formula  case  theory  remark  Rh–C distance in the transition state, breaking bond [Å]  imaginary frequency of the transition state (magnitude, rigid slab) [1/cm]  net Bader charge on the adsorbate in the activated complex [e]  ZPE correction to Ea,fwd [eV]
the reaction Rh(C2H4)2(Cp)* → Rh(C2H4)(Cp)* + C2H4* on Rh(211) precovered with 11.2 H per nm²  1.78 nm² cell  rev-vdW-DF2  further bonds break past the saddle  2.31  84  -0.13  -0.01